According to PBE0-D3(BJ)/SMD//B3LYP-D4 with no outer waters, the aqueous-phase reaction of [Fe(CN)2(H2O)4]⁺ with CN⁻ giving [Fe(CN)3(H2O)3] + H2O (ligand, in any protonation state: cyanide) (remark: the same calculation in ωB97M-V/SMD missed its lab check; the method's mean absolute error on like measurements is 8.8 log units) has a log₁₀ K_bind (25 °C) of 14.5.

At the r2SCAN + SOC level, CoGa3 (space group P42/mnm, tetragonal) (DFT-r2SCAN optimised crystal structure) shows a ⟨v_F⟩ of 4.40 ×10⁵ m/s.

At the rev-vdW-DF2//r2SCAN+rVV10 level, initially bare Al(100), after adsorbing 6.3 F per nm² (1.27 nm² cell) (remark: a rebuilt layer, which a real surface needn't reach; r2SCAN+rVV10 missed its lab check on level shifts) shows a Φ of 5.34 eV and a shift in work function (ΔΦ) caused by the surface modification of 0.90 eV.

At the HISS level, oxygen interstitial in a-Ga2O3 (averaged across sites) (remark: a learned potential made the glass; not checked against measurements, and a related check on crystals missed) shows a (2-/0) level's depth below the conduction band minimum of 2.09 eV and a (2-/0) level relative to the valence band maximum of 2.52 eV.

At the r2SCAN + SOC + Boltzmann transport with a constant relaxation time level, filled beta-Mn-type Mo3Ni2N (DFT-r2SCAN optimised crystal structure) (remark: the same calculation in r2SCAN missed its lab check on Hall coefficients for a constant mean free path; may not be converged) shows a 295 K ordinary Hall coeff. (low field, − for electrons, + for holes) of 2.69 ×10⁻¹⁰ m³/C.

According to PBEsol on HSE06 geometries, C at the N position in zinc-blende BN (charge 0, spin 1/2, about C3v symmetry, nucleus: B with 1 C at 1.56 Å and 3 N at 1.56 to 1.59 Å, 1.56 Å from the atom with the most spin, mean of 3 alike) has a ¹¹B isotropic HFCC of -5.41 MHz, an axial part b of the boron-11 hyperfine tensor (where A∥ = a + 2b) of 1.97 MHz, a C_Q(¹¹B) of -1.46 MHz and an integrated spin magnetization in the atom's Voronoi volume of 0.009 electrons.

At the LAK with a full core hole on r2SCAN geometries level, a hydroxyl's O at interstitial H (charge +1) in amorphous form of InGaZnO4 (remark: such values missed their lab check; a learned potential made the glass; some sites aren't minima in HSE06; some sites include a lasting rearrangement of the glass) shows a 8-site average of the K-edge NEXAFS centroid shift for O bonded to 1 In and 1 Ga, with respect to the same atom in the defect-free cell of 1.00 eV, a shift of the centroid of the O K-edge absorption (relative to the same atom without the defect, mean over the 8 sites where it's bonded to 1 In, 1 Ga and 1 Zn) of 0.76 eV, a 4-site average of the K-edge NEXAFS centroid shift for O bonded to 1 In and 1 Zn, with respect to the same atom in the defect-free cell of 0.75 eV and a 11-site average of the K-edge NEXAFS centroid shift for O bonded to 1 In and 2 Zn, with respect to the same atom in the defect-free cell of 0.95 eV.

According to RPBE//rev-vdW-DF2, an overlayer of NH on Al-terminated Al3Ti(110) (cell cross-section 1.4 nm^2) (remark: not checked against measurements; lies above a mixture of thinner and denser layers in rev-vdW-DF2) has an E_f per adsorbate at 6.4 nm⁻² (average, referenced to NH3(g) and H2(g)) of -0.39 eV, an E_f per adsorbate at 8.6 nm⁻² (average, referenced to NH3(g) and H2(g)) of -0.32 eV and an E_f per adsorbate at 10.7 nm⁻² (average, referenced to NH3(g) and H2(g)) of -0.29 eV.